DFT results

## LaRuGe3 [I4mm], (001) surface, ending in Ge over La
DFT-r2SCAN results
electron work function: 4.40 eV

## AgCd2GaS4 [I-42m], In on Cd's site
DD-RSH-CAM results
trap level Et − Ev (+/0): 2.66 eV
donor ionization energy (+/0): 0.03 eV

## La2NiO4 [P42/ncm], (100) surface, ending in half a plane of O over O
r²SCAN+U results
isotropic part of the surface stress tensor (positive for tension): 0.2 N/m

## CuMnTe₄ [#10], (101̄) face, top layer half a layer of Cu, then Te
r²SCAN+rVV10 results
isotropic part of the surface stress tensor (positive for tension): 0.5 N/m

## Ca2Mg(PO4)2·2H2O [P-1], Mg vacancy
DFT-HSE06 results
trap level Et − Ev (2+/+): 0.38 eV
trap depth Ec − Et (2+/+): 7.09 eV
trap level Et − Ev (+/0): 1.18 eV
donor ionization energy (+/0): 6.30 eV
trap level Et − Ev (0/2-): 1.78 eV
trap depth Ec − Et (0/2-): 5.69 eV

## K2Ca6Si4O15 [P2/c], Er on Ca's site, site 4g at 0.49 0.23 0.42, in the growth that favours it most
r²SCAN with HSE06 band edges results
defect formation enthalpy with the Fermi energy at midgap: -0.18 eV

## Mg₀.₂₄₆Ca₀.₇₅₄S [#225], random solid solution
DFT-r2SCAN results
formation energy per atom: -2.24 eV/atom

## Ba2CoWO6 [Fm-3m], (100) surface, ending in half a plane of Ba over O, from the bulk band edges
DFT-HSE06 results
electron affinity: 0.48 eV

## RbZn(HSeO₃)₂Cl [#13], native chlorine interstitial
DFT-HSE06 results
trap level Et − Ev (+/0): 1.92 eV
donor ionization energy (+/0): 3.98 eV
acceptor ionization energy (0/-): 1.94 eV
trap depth Ec − Et (0/-): 3.96 eV

## ordered AlSb₀.₂₅As₀.₇₅ [#215], oxygen atom occupying an arsenic lattice site
r²SCAN+rVV10 with HSE06 band edges results
0–0 transition energy for electron capture starting from charge state 0: 0.80 eV
lattice relaxation energy for electron capture by the 0 charge state: 0.74 eV
average phonon energy for electron capture in charge state 0: 26 meV
lower bound on the HR factor for electron capture at charge 0: 28.5
classical electron capture barrier ΔEb (initial charge 0): 0.00 eV

## Ba₂SrTeO₆ [#12], (001) face, top layer half a layer of Sr, then O, from the bulk band edges
DFT-r2SCAN results
ionization potential (IP): 3.24 eV

## CuAuIn₂S₄ [#42], hydrogen in an interstitial position, at the defect's most favorable μ limit
r²SCAN with HSE06 band edges results
formation energy in the +1 charge state with the Fermi level at the valence band maximum: 0.05 eV
formation energy in the -1 charge state with the Fermi level at the valence band maximum: 3.22 eV